First-principles data

According to r²SCAN, CaCoIn₆ in P4/mmm (remark: metallic, and in good metals electrons carry most of the heat) has a bulk over shear modulus of 2.33, a longitudinal sound speed of 3.52 km/s, a transverse sound speed of 1.84 km/s, a mean sound speed of 2.06 km/s, a Debye temperature of 212 K and a minimum lattice thermal conductivity of 0.48 W/(m K). According to r²SCAN, ZrAu₅Zn₄ in P4/mmm has a mean Bader basin volume (Zr) of 14.4 Å³, a mean Bader basin volume (Au) of 20.8 Å³ and a mean Bader basin volume (Zn) of 11.5 Å³. According to r²SCAN, Sc₆AlSn₂ in P-62m has a width of hyperbolic range of 0.00 eV and a mean interband ε2 from 800 to 2500 nm of 20. According to r²SCAN, Ca₂Pd₉Bi in P4/mmm has a resistivity times mean free path along worst axis of 20.5 ×10⁻¹⁶ Ω m². According to r²SCAN, Hf₆CoCu in I4/mmm has a states at the Fermi level of 0.64 per eV per atom. According to HSE06, Na₂Cu(NO₃)₄ in P2₁/c has a sizes of the largest moments within atomic spheres (Cu) of 0.75 μB. According to r²SCAN, SrAg₂Sn₂ in I4/mmm has an interband ε2 (0.5 eV) of 29, an interband ε2 (0.75 eV) of 38, an interband ε2 (1 eV) of 29, an interband ε2 (1.25 eV) of 16, an interband ε2 (1.5 eV) of 14 and an interband ε2 (2 eV) of 5.2. At the r²SCAN level, V₂CrFe in Fm-3m shows a wavelength (dip in reflectance) of 410 nm and a reflectance (dip in reflectance) of 50 %. According to r²SCAN+rVV10, C₁₈H₁₁IN₂O in P-1 has an electron mass (at 11° from a) of 5.6 m_e, an electron mass (at 15° from the normal to the ac plane) of 14 m_e and an electron mass (at 20° from c) of 32 m_e. At the HSE06 level, C₁₀H₂₀O₂ in P2₁ shows a calculated band gap of 7.21 eV. At the r²SCAN level, CaNi2In3 in Cmcm shows a unscreened plasma energy of free electrons of 4.09 eV, a least unscreened plasma energy over polarisations of 3.08 eV, a lowest plasmon of 12.10 eV, a plasmonic quality −ε1/ε2 at 633 nm of 0.02, a sunlight absorbed by an opaque piece of 42 % and a daylight through a 10 nm film of 27 %. According to r²SCAN, Ag3Sc3ZrSe8 in R-3m has a bulk over shear modulus of 3.56, a longitudinal sound speed of 3.76 km/s, a transverse sound speed of 1.70 km/s, a mean sound speed of 1.92 km/s, a Debye temperature of 200 K and a minimum lattice thermal conductivity of 0.49 W/(m K).